Computed values

orthorhombic CuPdO3 [#65] by r2SCAN+U → Curie–Weiss temperature -47 K
hexagonal NbPtCu [#187] by r²SCAN → V_zz(Nb) 1.26 ×10²¹ V/m², V_zz(Pt) 2.31 ×10²¹ V/m², electric field gradient asymmetry η at the platinum nucleus 0.00